Computed values

Formula & Symmetry & Case & Method & Remark & Result \\
\hline
tetragonal zirconium titanium germanide Zr$_{2}$TiGe$_{2}$(100) slab & No. 127 & slab thickness = 10.4 Å & r2SCAN & - & ⟨d$_{NN}$⟩ 2.669 Å; slab thickness between the outermost nuclei 9.092 Å; minimum distance between any two atoms 2.575 Å \\
tetragonal NbPd intermetallic & No. 123 & (110) facet, slab thickness = 5.9 Å & r2SCAN & - & ⟨d$_{NN}$⟩ 2.732 Å; slab thickness between the outermost nuclei 3.844 Å; minimum distance between any two atoms 2.705 Å \\
D019 WIr$_{3}$(0001) slab & No. 194 & slab thickness = 8.8 Å & r2SCAN & - & ⟨d$_{NN}$⟩ 2.635 Å; slab thickness between the outermost nuclei 6.529 Å; minimum distance between any two atoms 2.623 Å \\
RhTaO4 & P2/c & (001) surface, 5.1 Å film & HSE06 & - & ⟨d$_{NN}$⟩ 1.875 Å; slab thickness between the outermost nuclei 4.152 Å; minimum distance between any two atoms 1.823 Å \\
monoclinic ordered Ga$_{1.5}$Al$_{0.5}$NAs(010) slab & No. 8 & slab thickness = 7.1 Å & r2SCAN & - & ⟨d$_{NN}$⟩ 2.015 Å; slab thickness between the outermost nuclei 6.613 Å; minimum distance between any two atoms 1.826 Å \\
Pd$_{2}$AsTe & - & film, in (11-20) orientation,, approximately 8 Å thick, with S on the outermost Te sites & PBEsol & - & ⟨d$_{NN}$⟩ 2.473 Å; thickness between the outermost atoms 5.858 Å; d$_{NN}$ between a substituted site and the rest of the film 2.427 Å \\
monoclinic strontium peroxide (SrO$_{2}$) & No. 15 & (010) facet, slab thickness = 7.6 Å & HSE06 & - & ⟨d$_{NN}$⟩ 1.782 Å; slab thickness between the outermost nuclei 5.749 Å; minimum distance between any two atoms 1.455 Å \\
WCo$_{3}$ intermetallic & - & film, in (100) orientation,, film thickness ca. 8 Å, {0001} surface in the underlying hexagonal setting, Ir substitution at the outermost Co positions & PBEsol & - & ⟨d$_{NN}$⟩ 2.492 Å; thickness between the outermost atoms 6.479 Å; d$_{NN}$ between a substituted site and the rest of the film 2.537 Å \\
tetragonal HfTiNbPd intermetallic & No. 99 & (110) facet, slab thickness = 6.9 Å & r2SCAN & - & ⟨d$_{NN}$⟩ 2.718 Å; slab thickness between the outermost nuclei 4.717 Å; minimum distance between any two atoms 2.676 Å \\
tetragonal Ti$_{4}$Fe$_{5}$Ga intermetallic & No. 123 & (101) facet, slab thickness = 11.4 Å & r2SCAN & doubtful & ⟨d$_{NN}$⟩ 2.504 Å; slab thickness between the outermost nuclei 11.16 Å; minimum distance between any two atoms 2.421 Å \\
BaPdIn & C2/m & (001) surface, 22.8 Å film & r2SCAN & - & ⟨d$_{NN}$⟩ 2.814 Å; slab thickness between the outermost nuclei 21.36 Å; minimum distance between any two atoms 2.701 Å \\
tetragonal YSc$_{2}$Ir$_{3}$ intermetallic & No. 123 & (110) facet, slab thickness = 9.1 Å & r2SCAN & - & ⟨d$_{NN}$⟩ 2.748 Å; slab thickness between the outermost nuclei 7.494 Å; minimum distance between any two atoms 2.668 Å \\
ScNbO4 & C2/m & (100) surface, 12.3 Å film & HSE06 & - & ⟨d$_{NN}$⟩ 1.922 Å; slab thickness between the outermost nuclei 10.82 Å; minimum distance between any two atoms 1.785 Å \\
tetragonal Hf$_{4}$VGa$_{3}$ intermetallic & No. 140 & (101) facet, slab thickness = 11.6 Å & r2SCAN & - & ⟨d$_{NN}$⟩ 2.671 Å; slab thickness between the outermost nuclei 10.52 Å; minimum distance between any two atoms 2.355 Å \\
orthorhombic La$_{3}$Zn$_{2}$Sn$_{2}$ intermetallic & No. 71 & (010) facet, slab thickness = 9.0 Å & r2SCAN & - & ⟨d$_{NN}$⟩ 2.836 Å; slab thickness between the outermost nuclei 7.249 Å; minimum distance between any two atoms 2.447 Å \\
tetragonal Ba$_{3}$Sn$_{2}$ intermetallic & No. 96 & (100) facet, slab thickness = 6.5 Å & r2SCAN & - & ⟨d$_{NN}$⟩ 3.232 Å; slab thickness between the outermost nuclei 5.884 Å; minimum distance between any two atoms 2.912 Å \\